Calculated properties

Compound	Space group	Method	Result
magnesium tungsten nitride Mg3WN4	Pmc21	r²SCAN+rVV10	net magnetic moment μ 0.00 μB per atom
Ag2HgGeTeS3	Cm	r²SCAN+rVV10	crystal density 6.06 g cm⁻³; energy relative to the most stable decomposition products 41 meV atom⁻¹; cohesive energy (E_coh) 3.08 eV/atom
Lu15AgBi16O48	P1	r²SCANh	mean atomic volume 15.3 Å3/atom
Mg2CdTe3	Cc	DFT-r2SCAN	r2SCAN electronic dielectric constant 5.64